First-principles data

BLYP gives Ni9Fe2Mn in Cmmm, no. 65 (-0.8% biaxial strain in the (001) plane) a theoretical band-gap energy of 0.00 eV.